Comparing methods with experiment: density

Gd2SnS5 (Pbam)
- calculated, PBE: 5.74 g/cm³
- calculated, r2SCAN+rVV10: 5.88 g/cm³
- calculated, r2SCAN: 5.8 g/cm³
- experiment: 5.907 g/cm³ (orthorhombic, from X-ray cell)

FeVO4·H2O (P-1)
- calculated, PBE: 3.16 g/cm³
- calculated, r2SCAN+U: 3.28 g/cm³
- experiment: 3.28 g/cm³ (schubnelite)

Pb4Sb6S13 (C2/m)
- calculated, r2SCAN+rVV10: 5.77 g/cm³
- experiment: 5.7 g/cm³ (robinsonite, monoclinic, X-ray density)

CsNO3 (P31)
- calculated, r2SCAN: 3.69 g/cm³
- calculated, r2SCAN+rVV10: 3.85 g/cm³
- experiment: 3685 kg/m³, or 3.685 g/cm³ (298 K)
- experiment: 3.66 g/cm³ (298 K)
- experiment: 3.7 g/cm³ (298 K)
- experiment: 3.6524 g/cm³ (273 K)

leucophanite (NaCaBeSi2O6F)
- calculated, r2SCAN: 2.98 g/cm³
- experiment: 2.96 g/cm³ (leucophane, single crystal)

TlLuTe2 (R-3m)
- calculated, r2SCAN+rVV10: 7.99 g/cm³
- calculated, r2SCAN: 7.79 g/cm³
- calculated, PBE: 7.69 g/cm³
- calculated, PBEsol: 8.227 g/cm³
- experiment: 7.73 g/cm³ (α-NaFeO2 type, X-ray density)

Li13Si4 (Pbam)
- calculated, r2SCAN: 1.27 g/cm³
- experiment: 1.24 g/cm³

Nd4O4Se3 (Amm2)
- calculated, HSE06+D3: 6.89 g/cm³
- calculated, r2SCAN: 6.6 g/cm³
- calculated, r2SCAN+rVV10: 6.69 g/cm³
- experiment: 6.86 g/cm³ (X-ray density)
- experiment: 6.76 g/cm³ (directly measured density)